Calculations on the gas-phase ion-pair formation e⁻ + MoCpH → MoH⁺ + Cp⁻ + e⁻ with CCSD(T)//ωB97X-D3(BJ) (remark: not checked against measurements; some of this molecule's thresholds have a large triples correction; a ground state's spin is unsure) yield a thermochemical threshold E_th(0 K) of 9.08 eV.